According to HSE06, LiTl₂YF₆ (space group Fm3̄m, No. 225) has a theoretical minimum direct band gap of 5.65 eV, a volumetric mass density of 6.40 g/cc and an energy above the convex hull of competing phases of 51 meV/atom.

According to an independent-particle absorption spectrum (r2SCAN+rVV10, shifted to HSE06's gap), P₈S₃ (space group R3, No. 146) has a refractive-index anisotropy at 589 nm of 0.034, a real refractive index (589 nm) of 2.66 and a theoretical optical absorption edge minus bandgap of 0.02 eV.

At the r2SCAN level, CsCl-type LuPd shows a net magnetic moment μ of 0.0 Bohr magnetons per atom.

At the r2SCAN level, Lu₃FeN₄ (space group Pmmm, No. 47) shows a largest site-resolved magnetic moment of 2.10 μB, a volume magnetization μ_0M of 0.00 T, an absolute value of the spin polarization at E_F of 0.0 % and an energy change from FM to the most stable non-FM ordering of -246.4 meV per magnetic atom.